Calculated properties

Compound	Theory	Remark	log10 of the crossing frequency in s⁻¹ through a single pore from the gas at 1 bar, 25 °C	log10 of the crossing frequency in s⁻¹ through a single pore from the gas at 1 bar, 400 °C
one O2 molecule interacting with a free-standing graphene sheet with a ring hexavacancy whose 6 edge atoms are each bonded to one H atom	transition-state theory on rev-vdW-DF2 on r²SCAN+rVV10 geometries	not checked against measurements; the gas may also react with the sheet; rough, by a factor of ten or more; no tunnelling	-11.2	-2.3
one N2 molecule on free-standing monolayer h-BN with a four-atom hole (one N and its three neighbours) whose 6 rim atoms each carry one H	transition-state theory on rev-vdW-DF2 on r²SCAN+rVV10 geometries	not checked against measurements; rough, by a factor of ten or more; no tunnelling	-18.8	-5.5